DFT results

1. K2AgAu (Cmcm), (100) surface: r²SCAN WF 1.9 eV
2. tetragonal La<sub>2</sub>SnO<sub>2</sub> (I4/mmm, no. 139): r²SCAN, for the best-conducting or the mean polarisation lowest plasmon energy for the electric field along the most conductive direction or averaged over directions 2.00 eV
3. gamma-CoV2O6 (P-1): r²SCAN+U wavenumber of the softest optical phonon 103 cm^-1
4. Mo2AlC MAX phase (P63/mmc): r²SCAN bulk modulus 209 GPa
5. InAlO2 (R-3m): r²SCAN+rVV10 E<sub>form</sub> -2.4 eV atom⁻¹
6. tetragonal CuMg<sub>4</sub>O<sub>5</sub> (I4/mmm, no. 139), (110) facet: r²SCAN WF 3.6 eV
7. cubic Hf<sub>3</sub>SiO<sub>8</sub> (P-43m, no. 215): the Bethe-Salpeter equation (on r²SCAN's bands) S<sub>1</sub> exciton binding energy (BSE) 0.839 eV, ΔE<sub>ST</sub> 32.2 meV, polarization-maximized oscillator strength of the lowest bright excitonic transition 0.2 per nm³, total oscillator strength per unit volume of the lowest-energy bright exciton 0.25 per nm³, offset above S<sub>1</sub> of the lowest singlet exciton that is not optically dark 28 meV, splitting between the lowest singlet and the lowest bright exciton 28 meV
8. delafossite CuFeO<sub>2</sub> (R-3m, no. 166): r²SCAN+U calculated Kane energy at the minimum direct band gap 0.30 eV, calculated energy of the absorption threshold above the fundamental gap 0.23 eV, optical birefringence at 589 nm 0.281, refractive index at 589 nm 2.88
9. orthorhombic Co<sub>5</sub>Al<sub>6</sub> (Immm, no. 71), (123) facet: r²SCAN WF 4.8 eV
10. tetragonal PaAs<sub>2</sub> (P4/nmm, no. 129): r²SCAN calculated band gap E<sub>g</sub> 0.0 eV
11. orthorhombic Pr<sub>2</sub>TiO<sub>5</sub> (Pnma, no. 62): r²SCAN+rVV10 ρ 5.65 g/cm³, decomposition energy (negative if stable) -6 meV/atom
12. monoclinic ZrTe<sub>4</sub> (P2<sub>1</sub>/m, no. 11), temperature: 300: r²SCAN+rVV10 highest principal lattice thermal conductivity (LTC) at 300 K from an r2SCAN phonon BTE calculation 4.18 W/(m K), average lattice thermal conductivity κ<sub>L</sub> at 300 K without isotope scattering (Boltzmann transport equation, r2SCAN) 2.14 W/(m K), four-phonon (4ph) share of scattering among the phonons responsible for heat transport at 300 K from the Peierls–Boltzmann equation in r2SCAN 6.6 %, κ-weighted median phonon MFP (r2SCAN, BTE, 300 K) 33.4 nm, lattice thermal conductivity κ<sub>a</sub> at 300 K from r2SCAN BTE calculations 0.97 W/(m K), lattice thermal conductivity along the b axis at 300 K (BTE, r2SCAN) 4.18 W/(m K)
13. spinel Mg<sub>2</sub>GeO<sub>4</sub>: HSE phonon thermal conductivity along a at 300 K from the BTE with HSE06 force constants 31.18 W/(m K), phononic thermal conductivity κ<sub>ph</sub> parallel to the crystallographic b axis at 300 K from the BTE at the HSE06 level 31.18 W/(m K), κ<sub>L</sub>,c (300 K, BTE, HSE06) 31.18 W/(m K), thermal-conductivity-weighted median phonon mean free path at 300 K from HSE06 BTE calculations 110.5 nm, average isotopically pure lattice thermal conductivity at 300 K (BTE, HSE06) 32.39 W/(m K), relative contribution of four-phonon processes to the scattering of heat-carrying modes at 300 K, from the Boltzmann transport equation with HSE06 2.6 %
14. monoclinic CaMg(AsO<sub>4</sub>)F (C2/c, no. 15): r²SCAN lattice thermal conductivity κ<sub>a</sub> at 300 K from r2SCAN BTE calculations 2.62 W/(m K), lattice thermal conductivity along the b axis at 300 K (BTE, r2SCAN) 2.29 W/(m K), c-axis lattice thermal conductivity at 300 K from the Boltzmann transport equation with r2SCAN 2.23 W/(m K), κ-weighted median phonon MFP (r2SCAN, BTE, 300 K) 3.6 nm, average lattice thermal conductivity κ<sub>L</sub> at 300 K without isotope scattering (Boltzmann transport equation, r2SCAN) 2.45 W/(m K), four-phonon (4ph) share of scattering among the phonons responsible for heat transport at 300 K from the Peierls–Boltzmann equation in r2SCAN 16.0 %
15. Nb3Mo3AlSn (R3): r²SCAN E<sub>form</sub> -0.2 eV atom⁻¹
16. ErFe6Al6 (Immm): r²SCAN+DMFT at 600 K with a fixed double counting relative resistivity variation (assumed scattering rate 1/τ → 0.1/τ) 8 %, DMFT-calculated S²/ρ in the PM phase at 600 K 0.0 μW/(cm K²), paramagnetic-state electron thermal conductivity at 600 K from dynamical mean-field theory 10.8 W/(m K)
17. trigonal La<sub>3</sub>As<sub>2</sub>Te (P-3m1, no. 164): r²SCAN total magnetic moment per atom 0.0 μB/atom
18. tetragonal Ga<sub>4</sub>GeSb<sub>2</sub>Te (I-42m, no. 121): DD-r²SCANH with spin-orbit coupling excess of the smallest direct bandgap over the fundamental bandgap at the DD-r2SCANH level 0.00 eV
19. La4Ti2SnO12 (R-3): r²SCAN ρ 6.62 g/cm³, decomposition energy (negative if stable) 36 meV/atom, cohesive energy 6.65 eV atom⁻¹
20. orthorhombic Tb<sub>2</sub>Ni<sub>3</sub>Si<sub>5</sub> (Ibam, no. 72): r²SCAN volume per atom 15 Å³/atom
21. hexagonal Ti<sub>5</sub>CuGa<sub>3</sub> (P6<sub>3</sub>/mcm, no. 193): r²SCAN (remark: the magnetic order is undecided) maximum local magnetic moment 0.52 μB, μ_0M_s 0.00 T, abs((N_↑ − N_↓)/(N_↑ + N_↓)) at E<sub>F</sub> 0.00 %, energy advantage of parallel spin alignment over the best alternative arrangement -2 meV per magnetic atom
22. Ag3BiMg2O6 (R-3c): r²SCAN rigidity modulus 35 GPa, Young's modulus E 96 GPa
23. orthorhombic Al<sub>4</sub>CO<sub>4</sub> (Cmc2<sub>1</sub>, no. 36): HSE largest principal value of the lattice thermal conductivity tensor at 300 K (HSE06, phonon BTE) 60.58 W/(m K)
24. Bi4GeSe7 (P-3m1), (0001) surface: r²SCAN+rVV10 specific surface energy 0.1 J/m^2